Simulation summary

r2SCAN+rVV10 run on MeNH2 adsorbed on fluorinated α-Al2O3(0001), with 15.3 bridging F per nm², coverage 0.73 per nm², intact (remark: not checked against measurements) finished: adsorption energy (negative if bound) = -0.28 eV
RPBE-D3//r2SCAN+rVV10 run on CoCp2 adsorbed on dried amorphous SiO2, with strained, exposed Si and 1.4 free OH per nm², associative (non-dissociative) adsorption at 0.69 nm⁻² (remark: the same calculation in r2SCAN+rVV10 missed its lab check; one small patch, and a learned potential made the glass; the surface is metastable, as it has a lower form) finished: adsorption energy (negative if bound) = -0.98 eV
r2SCAN+rVV10 run on Sn(NMe2)4 adsorbed on Si(100)-(2×1), with one Cl on each dimer atom, associative (non-dissociative) adsorption at 0.85 nm⁻² (remark: not checked against measurements; the gap nearly closes, so it's sensitive to the cell and method; at best metastable, as a reacted form is lower in r2SCAN+rVV10) finished: adsorption energy (negative if bound) = -0.58 eV
rev-vdW-DF2//r2SCAN+rVV10 run on RuO₄/fluorinated m-HfO₂(1̄11) (18.3 F nm⁻²), associative (non-dissociative) adsorption at 0.76 nm⁻² (remark: not checked against measurements; the surface is metastable, as it has a lower form; a bond of the surface opens) finished: adsorption energy (negative if bound) = -0.44 eV